{"formula": "ullmannite-type IrSbS", "case": "(111) surface, terminated by 3 Sb over S", "xc": "r²SCAN", "work function Φ [eV]": 4.6}
{"formula": "TbOsGa3", "sg": "Pm-3m", "case": "(110) surface, terminated by TbOsGa5 over 2 Ga", "xc": "r²SCAN", "work function Φ [eV]": 4.6}
{"formula": "CaCu5-type ThFe5", "case": "(10-11) surface, terminated by a half layer of Fe over ThFe2", "xc": "r²SCAN", "work function Φ [eV]": 3.5}
{"formula": "SrPd", "sg": "Cmcm", "case": "(001) surface, ending in SrPd over SrPd", "xc": "r²SCAN", "work function Φ [eV]": 3.0}
{"formula": "tongbaite (Cr3C2)", "case": "(100) surface, terminated by Cr over C", "xc": "r²SCAN", "work function Φ [eV]": 3.8}
{"formula": "CaRu2As2", "sg": "I4/mmm", "case": "(101) surface, terminated by a half layer of Ca over Ru", "xc": "r²SCAN", "work function Φ [eV]": 3.5}
{"formula": "Ag2BiS3", "sg": "P-1", "case": "(-121) surface, ending in 2 S (out of 3 S) over Ag4Bi2", "xc": "r²SCAN", "work function Φ [eV]": 5.3}
{"formula": "Fe6Ga5", "sg": "C2/m", "case": "(110) surface, ending in FeGa over Fe", "xc": "r²SCAN", "work function Φ [eV]": 4.2}